DFT results

When the (110) facet of AuO (space group I4₁/a) (7.2 Å film) is calculated with PET-OMat-S (machine-learned potential), the surface energy per unit area is 0.64 J m⁻².

When Ga₄Mn₇NiV₄ (space group P4̄3m) is calculated with DFT (r2SCAN) (remark: doubtful), the density of states N(E) averaged over approximately E_F ± 0.4 eV is 0.610 states/eV per atom, the degree of spin polarisation around E_F is -13.64 %, the maximum site-projected spin moment is 3.321 μ_B and the excess enthalpy over a mechanical mixture of Fm3̄m VMn₂Ga and Fm3̄m VNi₂Ga is 21.16 meV/atom.

When the (112̄0) facet of As₂TiZr (space group R3m) (5.5 Å film) is calculated with DFT (r2SCAN), the average distance from each atom to its closest neighbor is 2.542 Å, the film thickness (nucleus to nucleus) is 4.241 Å and the shortest interatomic distance is 2.457 Å.

When the (110) facet of HfMoNiTi (space group P4mm) (9.0 Å film) is calculated with optPBE-vdW, the density of states N(E) averaged over approximately E_F ± 0.2 eV is 1.136 states/eV per atom.

When Pd replacing Si in CaF2-type CoSi₂ (1 in 32) is calculated with hybrid DFT (HSE06), the density of states N(E) averaged over approximately E_F ± 0.4 eV is 0.290 states/eV per atom.

When Sb replacing Hg in HgSSeZn (space group P222₁) (1 in 8) is calculated with DFT (r2SCAN), the a-axis length is 5.709 Å, the cell parameter along the b axis is 5.963 Å, the c-axis length is 5.730 Å, the average of the 4 shortest interatomic distances from the doping site is 2.746 Å and the relative change in mean atomic volume is 0.685 %.

We ran DFT (PBEsol) on the (100) facet of Al₂GaIn₃N₆ (space group C2) (9.9 Å film) and found that its ionisation energy is 5.30 eV.

We ran DFT (r2SCAN) on AgHg₂InS₂Se₂ (space group Fmm2) (remark: doubtful: the gap is so narrow that the bands may be crossed or inverted) and found that its calculated band gap is 0.11 eV.